We ran r2SCAN meta-GGA on a Ga atom (with a share of the trapped electrons; neighbours O at 1.89 and 1.95 Å; H at 1.62 Å; nearest metal In at 2.61 Å; 1.59 Å from the defect) at an O vacancy holding one H (charge -1; as H on metal; the missing O was bonded to 1 In, 1 Ga and 1 Zn; nearest metals In at 1.5 Å, Ga at 1.6 Å, Ga at 2.6 Å, Ga at 3.5 Å and Ga at 3.6 Å) in amorphous InGaZnO₄ (a-InGaZnO₄) (remark: a learned potential made the glass; the structure isn't a minimum in HSE06; metals trap two of the electrons, and in HSE06 such forms are almost never as stable as charge +1) and found that its gain ΔNs in sphere-integrated s-state occupation, referenced to the same atom in the defect-free system is 0.14.